Simulation summary

With r2SCAN+rVV10, we obtain for the reaction O-H* + Mo(NtBu)2(NMe2)2 → O-Mo(NtBu)2(NMe2)* + HNMe2 (first ligand exchange) on hydroxyl-terminated α-Al₂O₃(0001), 15.3 bridging OH per nm² (A = 1.37 nm² per surface cell) (remark: other bonds change too) a length of the new Mo-O bond in the product of 1.90 Å.

Calculations on the reaction O-Mo(NMe2)3* + H2O → O-Mo(NMe2)2(OH)* + HNMe2 (co-reactant's ligand exchange; following O-H* + Mo(NMe2)4 → O-Mo(NMe2)3* + HNMe2; the grafted Mo is bonded to one O of the surface) on α-cristobalite SiO₂(101) with single silanols (one OH per surface Si) at 4.9 per nm² (A = 1.63 nm² per surface cell) with r2SCAN+rVV10 yield a length of the new Mo-O bond in the product of 1.94 Å and a length of the new H-O bond in the product of 0.97 Å.